First-principles data

* m-HfO2, V_Hf-W_Hf pair, charge -3, spin 1/2, about C1 symmetry, nucleus: W with 7 O at 1.81 to 2.31 Å, part of the defect and with the most spin: HSE06 hybrid DFT (remark: transition-metal guests' couplings missed their lab check; much of the isotropic part may be the PAW potential's error; the PAW potential made test molecules' isotropic parts too large; the orbital term is left out, and may be large; the isotropic part lacks core polarization; in a test radical the isotropic part was over 25% off the all-electron value) principal ¹⁸³W hyperfine coupling constant (smallest in magnitude) -138 MHz, ¹⁸³W hyperfine tensor principal value of intermediate magnitude -160 MHz, ¹⁸³W principal hyperfine coupling constant of largest magnitude -250 MHz